First-principles data

Formula, Symmetry, Case, Theory, Surface energy [J/m²]
Ba2NpNbO6, C2/m, (010) surface, r2SCAN, 0.97
hexagonal Mo-Ru compound MoRu3, "P-6m2, No. 187", (10-12) face, LDA, 3.33
monoclinic NaCuTe2 (sodium copper telluride), "P21/c, No. 14", (001) face, r2SCAN, 0.15
rhombohedral Sc3Fe7B2 (scandium iron boride), "R-3m, No. 166", (01-18) face, r2SCAN, 2.35
orthorhombic CaB5O7F3, "Cmc21, No. 36", (010) face, r2SCAN, 0.37
orthorhombic PtCuSbS2, "Pnma, No. 62", (001) face, r²SCAN+rVV10, 0.64
PdSn, Pnma, (111) surface, r2SCAN, 1.02
rhombohedral BaSr2PbF8 (barium strontium lead fluoride), "R-3m, No. 166", (10-17) face, r2SCAN, 0.41